Computed values

Q: What does r2SCAN+rVV10 give for CuPd(110) on top of S-terminated Ti2SC(0001)?
A: The separation between the metal and substrate slabs is 2.06 Å.

Q: What does r2SCAN+rVV10 give for Ir(111) on LiF(001) (rock salt structure)?
A: The separation between the metal and substrate slabs is 3.01 Å.

Task: estimate the r2SCAN+rVV10 result for Ir(001) on top of CaZrO3(001).
Answer: separation between the metal and substrate slabs 2.02 Å

Task: estimate the r2SCAN+rVV10 result for Ag(001) on top of LaInO3(100).
Answer: separation between the metal and substrate slabs 1.99 Å